Task: estimate the HSE result for the (001) surface of ZrSi2O6 in C2/c (10.2 Å film).
Answer: E_vac − E_CBM 2.29 eV

Q: What does r²SCAN give for the (0 0 1) facet of MgAgCl₃ in P2₁/m, monoclinic (17.7 Å film)?
A: The E_vac − E_CBM is 3.63 eV.

Q: What does vdW-DF3-opt2 give for the (112̄0) facet of Cd₂Zn₂Se₃Te in R3m, rhombohedral (10.5 Å film)?
A: The E_vac − E_CBM is 4.50 eV.

Task: estimate the optPBE-vdW result for the (1 0 0) facet of CsRbSb₂S₄ in C2, monoclinic (19.7 Å film).
Answer: E_vac − E_CBM 2.97 eV

As measured, TiO2 (phase not stated) has an electron affinity of 4.8 eV (single crystal, (110) face, derived from measured work function minus bulk Fermi level depth, UPS and conductivity).
Q: What does HSE give for the (110) surface of TiO2-II in Pbcn (10.5 Å film)?
A: The E_vac − E_CBM is 4.05 eV.

Task: estimate the HSE result for the (0 1 0) facet of monoclinic fergusonite lutetium niobate (5.4 Å film).
Answer: E_vac − E_CBM 2.60 eV

Task: estimate the r2SCAN+D3(BJ) result for the (0 1 0) facet of InGaAs₂ in Pmc2₁, orthorhombic (21.6 Å film).
Answer: E_vac − E_CBM 4.19 eV

Q: What does HISS give for the (1 1 0) facet of Pb₂Ti₃O₈ in C2/m, monoclinic (5.3 Å film)?
A: The E_vac − E_CBM is 2.16 eV.

Q: What does HSE12+SOC give for a thin (100)-oriented layer of AgAlO₂ (silver aluminum oxide) (about 11 Å thick, with Au for the outermost Ag)?
A: The E_vac − E_CBM is 3.68 eV.

Task: estimate the HSE06@PBE result for the (0 1 0) facet of GaAlN₂ in Cm, monoclinic (7.9 Å film).
Answer: E_vac − E_CBM 3.10 eV

Task: estimate the GAM result for the (11-20) surface of CsHgTlCl6 in P312 (13.7 Å film).
Answer: E_vac − E_CBM 4.86 eV

Task: estimate the r²SCAN result for the (112̄0) facet of In₃Ga₂P₄Sb in R3m, rhombohedral (6.2 Å film).
Answer: E_vac − E_CBM 4.61 eV

Measurements on PbTe (Fm-3m) find an electron affinity of 4.7 eV.
Q: What does r²SCAN give for the (1 1 0) facet of rock salt lead(II) telluride (6.8 Å film)?
A: The E_vac − E_CBM is 4.44 eV.

Task: estimate the GAM result for the (1 0 0) facet of Cs₂NbSeCl₅ in I4mm, tetragonal (14.6 Å film).
Answer: E_vac − E_CBM 4.59 eV

Q: What does r²SCAN give for the (001) surface of PaCl4 in I41/amd (9.4 Å film)?
A: The E_vac − E_CBM is 4.77 eV.

Task: estimate the TASK result for a 2D sheet of Sb₂STe₂ (remark: doubtful).
Answer: E_vac − E_CBM 4.02 eV